Calculated properties

At the PBEsol level, Mo2V (P21/m) shows a bulk modulus K of 255 GPa.
At the PBEsol level, Pb2Se3Sr (Immm) shows a bulk modulus K of 51 GPa.
According to MACE-MPA-0 (machine-learned potential), PPdPtTe3 (C2/m) has a bulk modulus K of 42 GPa.
According to r²SCAN, Al3EuMg (F222) has a bulk modulus K of 54 GPa.
According to MACE-MPA-0 (machine-learned potential), CaO6Sr5 (C2/m) has a bulk modulus K of 88 GPa.
According to PBEsol, C3NNb2Ti2 (R-3m) has a bulk modulus K of 299 GPa.
According to MEAM (force field), FeMn2 (C2/m) has a bulk modulus K of 146 GPa.
According to PBEsol, Pb5STe4 (R-3m) has a bulk modulus K of 47 GPa.
According to PBEsol, Ti2Nb3N5 (C2/m) has a bulk modulus K of 321 GPa.
According to SevenNet-l3i5 (machine-learned potential), AsAuLa (P63/mmc) (remark: doubtful: it relaxed to a cell whose proportions differ from the given one's by over 8%) has a bulk modulus K of 70 GPa.
At the PBEsol level, Mg8S6SeTe (I-42m) shows a bulk modulus K of 53 GPa.
According to MACE-MPA-0 (machine-learned potential), AuHfN (I4/mmm) has a bulk modulus K of 143 GPa.